Q: What does DFT-r2SCAN give for ULu2Ba3O9 (space group P-3m1)?
A: The average QTAIM atomic volume of Ba is 24.0 Å³, the average QTAIM atomic volume of Lu is 11.4 Å³, the average QTAIM atomic volume of U is 13.7 Å³ and the average QTAIM atomic volume of O is 14.7 Å³.

Task: estimate the DFT-r2SCAN result for ScGa6Al (space group P4/mmm).
Answer: magnitude of the Al quadrupole coupling constant 4.49 MHz and highest ν_NQR(Al) 1.35 MHz

Q: What does DFT-r2SCAN give for Ga2ZnMgCa (space group I-4m2)?
A: The magnitude of the Mg quadrupole coupling constant is 3.45 MHz, the highest ν_NQR(Mg) is 1.03 MHz, the Zn-site Vzz is -0.94 ×10²¹ V/m², the asymmetry parameter of the electric field gradient at Zn is 0.00, the magnitude of the Zn quadrupole coupling constant is 2.78 MHz and the highest ν_NQR(Zn) is 0.835 MHz.

Task: estimate the DFT-r2SCAN result for Zn6TiSc (space group P-6m2).
Answer: reflectivity (450 nm) 50 %, reflectivity (550 nm) 49 %, reflectivity (633 nm) 52 % and reflectivity (650 nm) 53 %

Q: What does DFT-r2SCAN give for Sr2Pt3AuSi4 (space group P-4m2)?
A: The reflectivity (450 nm) is 49 %, the reflectivity (550 nm) is 59 %, the reflectivity (633 nm) is 63 % and the reflectivity (650 nm) is 64 %.

Task: estimate the DFT-r2SCAN result for Sn2Ni4CaSr (space group P-6m2).
Answer: density of states at the Fermi level 0.57 per eV per atom

Q: What does DFT-r2SCAN give for InSr2GeS5 (space group Cmc2_1)?
A: The magnitude of the Ge quadrupole coupling constant is 34.9 MHz and the highest ν_NQR(Ge) is 5.72 MHz.

Q: What does r2SCAN+rVV10 give for UBa2Li3S6 (space group C2/m)?
A: The effective mass of electrons along the crystallographic a axis is 7.0 m_e and the me*[010] is 9.4 m_e.

Q: What does r2SCAN+rVV10 shifted to the HSE06 gap give for C4H7CdIN2OS2 (space group P2_1/c)?
A: The photon energy at which the direct absorption coefficient reaches 1 μm⁻¹ is 4.60 eV, the calculated onset energy in excess of the band gap Eg is 0.25 eV, the photon energy at which the direct absorption coefficient reaches 10 μm⁻¹ is 4.78 eV, the absorption coefficient at 589 nm from direct transitions is 0.00 per μm and the limiting efficiency of a 0.5-micrometre-thick solar cell based on the direct absorption spectrum is 0.0 %.

Q: What does DFT-r2SCAN give for CuPd3Ti2 (space group P4mm)?
A: The unscreened Drude plasma frequency ħω_p is 3.79 eV, the lowest unscreened intraband plasma energy over electric-field directions is 2.70 eV, the lowest-energy plasmon is 10.94 eV, the solar absorptance αs (opaque) is 49 %, the visible light transmission (VLT) through a 10 nm film is 22 % and the hyperbolic spectral bandwidth Δ(ħω) is 0.00 eV.

Task: estimate the r2SCAN+U result for ZnCoPO5H (space group P-1).
Answer: magnetization M 0.0 μB per atom

Task: estimate the r2SCAN+rVV10 result for PdAu2Sb6 (space group P-31m).
Answer: atomic volume 25 Å3/atom

Task: estimate the DFT-r2SCAN result for PtPd8Sb2 (space group C2/m).
Answer: worst-axis ρ0λ 16.7 ×10⁻¹⁶ Ω m²

Task: estimate the DFT-r2SCAN result for Sc4P3Te (space group P6_3/mmc).
Answer: DOS at the Fermi level (SOC included) 0.20 per eV per atom

Q: What does DFT-r2SCAN give for NiFe (space group I4_1/amd)?
A: The density of states at the Fermi level is 0.83 per eV per atom.

Task: estimate the DFT-r2SCAN result for Pt6RuTa2 (space group C2/m).
Answer: CIELAB lightness L* 80, CIELAB a* 2, CIELAB b* 0.00 and chroma C* 2